First-principles data

According to r2SCAN, an added helium atom in amorphous Ta4N5 (in one cell, at the most stable site, with nearby atoms N 2.39, N 2.48, N 2.50, N 2.51, N 2.52, Ta 2.57, Ta 2.93, Ta 2.96, Ta 3.08, Ta 3.24 Å away) (remark: a learned potential made the glass) has a vibrational frequency ν_min of He (lowest of 3 modes, fixed host) of 280 cm^-1, a vibrational wavenumber of He in the frozen host (intermediate of three modes) of 342 cm^-1 and a vibration frequency of the stiffest of the three helium modes in a static host of 483 cm^-1.